DFT results

When a Si atom (bonded to 1 H at 1.51 Å, 1 O at 1.64 Å and 2 Si at 2.34 Å; bonded to the added H; 1.3 Å into the Si from the interface) at a regular Si-Si bond with added 2 H (charge 0; 1.3 Å into the Si from the interface) in a stack of nitrided SiO2 on Si(001) is calculated with DFT-HSE06 (remark: one small model of the interface), the intrinsic-atomic-orbital (IAO) charge of Si (ground state) is 0.70 e.